amorphous InGaZnO4, O atom (bonded to 3 In and 1 Ga; 3.75 Å from the defect) at interstitial H (charge -1; as a hydroxyl; nearest metals Zn at 2.4 Å, Ga at 2.4 Å, Zn at 2.7 Å, In at 3.1 Å and In at 3.3 Å) / HSE06 on r2SCAN geometries (remark: such values missed their lab check; a learned potential made the glass; metals trap two of the electrons, and in HSE06 such forms are almost never as stable as charge +1; includes a lasting rearrangement of the glass) / C_Q (e²qQ/h) of ¹⁷O 4.59 MHz